Calculated properties

Q: What does r²SCAN give for a (100)-oriented tetragonal LaCuAlSi₂ surface (I4̄m2) (d_slab = 6.1 Å)?
A: The density of states within about 0.2 eV of the Fermi level is 0.531 states/eV per atom.

Q: What does PBEsol give for a (101̄1)-oriented rhombohedral Nb₆Ru₇ surface (R3̄m) (d_slab = 8.7 Å)?
A: The surface energy is 2.76 J/m2.

Task: estimate the HSE06 result for neutral antisite In on the Al sublattice (In_Al) (site 1 of 3) in monoclinic InAl₃N₄ (P2₁) (pure-element reservoirs, 32-atom supercell).
Answer: formation energy 3.36 eV

Q: What does r²SCAN give for tetragonal Zr₂HfNbSi₄Bi₄ (I4mm)?
A: The density is 9.261 g/cm³, the mean distance to the nearest neighbour is 2.796 Å, the lattice constant a is 5.377 Å, the lattice constant c is 17.39 Å, the mean distance from Nb to its 9 nearest neighbours is 2.891 Å and the mean distance from Hf to its 9 nearest neighbours is 2.920 Å.